At the r2SCAN + spin-orbit coupling level, hole transport in silicon carbide (SiC) (P3m1) shows a thermoelectric power at 600 K and a carrier density of 1e+18 cm⁻³ of 686 μV K⁻¹, a thermoelectric power at 600 K and a carrier density of 1e+19 cm⁻³ of 488 μV K⁻¹ and a thermoelectric power at 600 K and a carrier density of 1e+21 cm⁻³ of 121 μV K⁻¹.
At the HSE06 + spin-orbit coupling level, electrons in K2B2S7 (C2/c) shows a thermoelectric power at 600 K and a carrier density of 1e+18 cm⁻³ of -692 μV K⁻¹, a thermoelectric power at 600 K and a carrier density of 1e+19 cm⁻³ of -494 μV K⁻¹, a thermoelectric power at 600 K and a carrier density of 1e+20 cm⁻³ of -296 μV K⁻¹ and a thermoelectric power at 600 K and a carrier density of 1e+21 cm⁻³ of -104 μV K⁻¹.
According to HSE06 hybrid DFT, the XPS S 2p3/2 signal of titanium monosulfide (TiS) (P-6m2) has a binding energy relative to the Fermi level of 162.60 eV.
According to HSE06 hybrid DFT, BiO3Y (R3c) has a high-frequency dielectric constant of 4.61, a refr. index of 2.15, a birefringence Δn of 0.030, a normal-incidence reflectance below the band gap of 0.133 and an electronic part of the polarisability (αel) of 10.4 Å³ per formula unit.
According to r2SCAN meta-GGA, NbP2S8 (P-4n2) (300 K) has a κL along a in a single 100 nm grain of 1.5 W/m·K, a b-axis lattice thermal conductivity of a single 100 nm grain of 1.5 W/m·K and a lattice thermal conductivity κL of an individual 100 nm crystallite along the c axis of 0.56 W/m·K.
At the r2SCAN+rVV10 level, indium(I) iodide (InI) (Cmcm) shows an energy above hull (E_hull) of 0.0 meV atom⁻¹, an energy of cohesion of 2.57 eV per atom, a ρ of 5.58 g/cc and a formation enthalpy with spin-orbit coupling of -0.505 eV per atom. Experimentally, it has a cohesive energy of 2.35 eV per atom, a density of 5310 kg/m³ and a formation enthalpy of -116.3 kJ/mol, or -0.6027 eV/atom (298 K).
According to r2SCAN+U, CrZrTaO6 (P42nm) (at 300 K) has a frequency ω at which the normalized cumulative κL of 100 nm grains reaches 50% of 92 cm-1 and a frequency ω at which the normalized cumulative κL of 100 nm grains reaches 90% of 265 cm-1.
At the r2SCAN+rVV10 and r2SCAN level, AuBr3Rb (C2/m) shows a strongest infrared line wavenumber of 237 cm-1, an intensity of the strongest IR band of 32.6 km/mol, an infrared intensity sum of 237 km/mol and a highest polar longitudinal optical phonon frequency of 243 cm-1.
According to r2SCAN meta-GGA, MgO6Ru2 (P321) (300 K) has a κL,a of 17 W/m·K, a phonon thermal conductivity along b of 17 W/m·K and a κL along c of 20 W/m·K.
At the r2SCAN meta-GGA level, Ba3Hf2ZrO9 (P-3m1) shows a one-dimensional rms displacement of Ba atoms at 0 K of 0.037 Å, a one-dimensional rms displacement of Hf atoms at 0 K of 0.026 Å, a one-dimensional rms displacement of Zr atoms at 0 K of 0.031 Å and a one-dimensional rms displacement of O atoms at 0 K of 0.062 Å.
At the HSE06 + spin-orbit coupling level, marcasite-type ruthenium diantimonide shows an intrinsic Seebeck coefficient at 300 K of 219 μV K⁻¹, an intrinsic Seebeck coefficient at 600 K of 162 μV K⁻¹ and an intrinsic Seebeck coefficient at 900 K of 140 μV K⁻¹.
According to r2SCAN+U, ZnNiF4 (Cmmm) (at 300 K) has a median MFP of heat-carrying phonons of 16 nm, a median group velocity vg of the heat carriers of 2.8 km s⁻¹ and a median lifetime of the phonons responsible for heat conduction of 5.0 ps.
According to HSE06 + spin-orbit coupling, negative charge carriers (e⁻) in CaHgO2 (R-3m) has a thermoelectric power at 900 K and a carrier density of 1e+18 cm⁻³ of -736 μV K⁻¹, a thermoelectric power at 900 K and a carrier density of 1e+19 cm⁻³ of -538 μV K⁻¹, a thermoelectric power at 900 K and a carrier density of 1e+20 cm⁻³ of -341 μV K⁻¹ and a thermoelectric power at 900 K and a carrier density of 1e+21 cm⁻³ of -155 μV K⁻¹.
At the r2SCAN + spin-orbit coupling level, negative charge carriers (e⁻) in LaMoN3 (R3c) (remark: The undoped crystal's own electrons and holes change the coefficient by 10 μV/K or more up to 10¹⁸ per cm³ at 900 K, and the second set's often at heavier doping and lower temperature too. Those values hang on the gap, and on giving electrons and holes the same relaxation time. r2SCAN usually makes a gap too narrow. HSE06 gives these bands a gap of 1.91 eV) shows a maximum PF/τ at 300 K of 27 ×10¹⁰ W/(m K² s), a maximum PF/τ at 600 K of 68 ×10¹⁰ W/(m K² s) and a maximum PF/τ at 900 K of 96 ×10¹⁰ W/(m K² s).
At the r2SCAN meta-GGA level, the XPS Te 3d signal of BeTe4Zn3 (P-43m) (reference: NiTe2, in space group 164) shows a binding energy below the valence band edge of 572.38 eV, a BE shift of -0.24 eV, an initial-state core-level shift of -1.31 eV and a relaxation contribution to the binding energy shift of 1.07 eV.
According to r2SCAN + spin-orbit coupling, chalcopyrite lithium indium telluride (I-42d) has an intrinsic σ/τ along the a axis at 900 K of 0.00013 ×10¹⁸ per Ω m s and a ratio of c-axis electrical conductivity to relaxation time at 900 K without doping of 9e-05 ×10¹⁸ per Ω m s.
According to HSE06 hybrid DFT, AlInS4Zn (I-4) has a high-frequency dielectric constant of 4.91, a refr. index of 2.22, a birefringence Δn of 0.013, a normal-incidence reflectance below the band gap of 0.143 and an electronic part of the polarisability (αel) of 21.5 Å³ per formula unit.
At the r2SCAN+U level, In3CrF6 (R-3) shows a cV(298 K) of 0.438 J/g·K.
At the r2SCAN and r2SCAN+rVV10 level, YAuSe2 (Pmn21) shows a largest linear electro-optic coefficient of 3.03 pm/V, a largest product of the cubed refractive index and the Pockels coefficient of 83.7 pm/V and a highest n³r normalized by the relative permittivity in the field direction of 4.00 pm/V.
According to HSE06 + spin-orbit coupling, holes in In3AlN4 (Cm) has a max. power factor/τ (Seebeck magnitude ≥ 100 μV/K, T = 300 K) of 7.4 ×10¹⁰ W/(m K² s).
According to r2SCAN meta-GGA, Sr2Ga2SiO7 (P21) has a strongest infrared line wavenumber of 996 cm-1, an intensity of the strongest IR band of 597 km/mol, an infrared intensity sum of 6661 km/mol and a highest polar longitudinal optical phonon frequency of 1033 cm-1.
According to HSE06 + spin-orbit coupling, hole transport in Bi2O21S6 (P-1) (remark: The holes are so heavy that they may hop rather than move in bands, which the calculation assumes) has a maximum PF/τ at 300 K of 0.93 ×10¹⁰ W/(m K² s), a maximum PF/τ at 600 K of 1.6 ×10¹⁰ W/(m K² s) and a maximum PF/τ at 900 K of 2.2 ×10¹⁰ W/(m K² s).
At the r2SCAN+rVV10 level, Cs2CaThTe4 (P2/m) shows an average on-site force constant of Cs of 28 N/m, an average on-site force constant of Ca of 59 N/m, an average on-site force constant of Th of 131 N/m and an average on-site force constant of Te of 67 N/m.
According to r2SCAN meta-GGA, Al5C3N (P63mc) has a ∂Pa/∂T at constant strain at 300 K of 2.4 MPa/K, a thermal pressure slope ∂Pth/∂T along b at 300 K of 2.4 MPa/K and a c-axis thermal pressure coefficient at 300 K of 3.0 MPa/K.